Calculated properties

According to rev-vdW-DF2, the reaction cyclo[C(CH2CH3)CH2CH2CHCH]* → EtCpH* + H* on Ni-terminated δ-Ni2Si(100) (axes b < a < c) (EtCpH: 1-ethylcyclopentadiene) (remark: this method missed its lab check) has a forward activation barrier from the adsorbed reactant of 0.20 eV. At the r²SCAN + spin-orbit coupling level, alpha-PtBi₂ (r2SCAN-relaxed structure, a < b < c) (remark: without dispersion, so weakly bound layers or chains may lie too far apart) shows a ballistic conductance per unit area across the (111) plane of 0.106 ×10¹⁵ S/m². At the LAK level, ScNiP (Pnma) (r2SCAN structure, axes b < a < c) (remark: its Fermi surface is small, so slight doping could change this greatly) shows a ballistic conductance per unit area across the (001) plane of 0.0209 ×10¹⁵ S/m², a ballistic conductance per unit area across the (100) plane of 0.0176 ×10¹⁵ S/m², a ballistic conductance per unit area across the (010) plane of 0.0351 ×10¹⁵ S/m², a ballistic conductance per unit area across the (110) plane of 0.0319 ×10¹⁵ S/m², a ballistic conductance per unit area across the (101) plane of 0.0204 ×10¹⁵ S/m² and a ballistic conductance per unit area across the (011) plane of 0.0327 ×10¹⁵ S/m². According to HSE06, HfO₂:Y,Ta (3.12 and 3.12 cat%, respectively) in the monoclinic P21/c phase (0 GPa, Hf₃₀YTaO₆₄ quasirandom supercell, single configuration) (remark: not checked against measurements) has a min(apc, bpc, cpc) of 5.133 Å, an intermediate pseudo-cubic cell parameter of 5.177 Å and a largest of the three pseudocubic cell lengths of 5.307 Å. At the LAK on r²SCAN geometries level, an O atom (bonded to 1 In, 2 Ga and 1 Zn; 2.49 Å from the defect) at an O vacancy holding one H (charge -1; as H on metal; the missing O was bonded to 2 Ga and 1 Zn; nearest metals In at 2.0 Å, In at 2.1 Å, In at 2.4 Å, Ga at 2.8 Å and Ga at 3.5 Å) in InGaZnO₄ in the amorphous state (remark: such values missed their lab check; a learned potential made the glass; it may ionize in a larger cell; metals trap two of the electrons, and in HSE06 such forms are almost never as stable as charge +1) shows a ¹⁷O quadrupolar coupling constant C_Q of 1.54 MHz. At the PBEsol on r²SCAN+rVV10 geometries level, SrTiO₃ (perovskite) ((111) film clamped to the lattice of SrVO3, space group P-1, pseudocubic axes a ≤ b ≤ c) (remark: not checked against measurements) shows an average strontium Born charge along a of 2.53 e, a mean Born effective charge Z*bb of Sr of 2.54 e, an average dynamical effective charge of strontium in the c direction of 2.56 e, an average titanium Born charge along a of 7.26 e, a mean Born effective charge Z*bb of Ti of 7.26 e and an average dynamical effective charge of titanium in the c direction of 7.26 e. According to PBEsol ΔSCF on r²SCAN geometries, the v(O)–Mg(Si) complex in α-quartz SiO₂ (charge -2, atom: Si with 3 O at 1.68 to 1.70 Å, 1.4 Å from the defect) (remark: such values missed their lab check; the frozen core may make Si's shifts 10 to 20% too large) has a Si 2p BE shift vs. pristine crystal of -3.45 eV. At the harmonic transition-state theory on RPBE//rev-vdW-DF2 level, the reaction Ru(CH₃)F₄* + H* → RuF₄* + CH₄* on Al-terminated RuAl(100) (remark: the saddle is only one stage's, and another may be higher; a much lower path may exist; DFT didn't follow the whole path) shows a log10(kf/s⁻¹) at 200 °C, per site at unit coverages of -3.2, a log10(kf/s⁻¹) at 300 °C, per site at unit coverages of -0.4, a log10(kf/s⁻¹) at 400 °C, per site at unit coverages of 1.5 and a log10(k_rev/s⁻¹) at 300 °C, per site at unit coverages of -5.9.